Simulation summary

r²SCAN run on trigonal In36TcTe18Se17 [P3m1, no. 156] finished: shear modulus G = 12 GPa, modulus of elasticity in tension = 31 GPa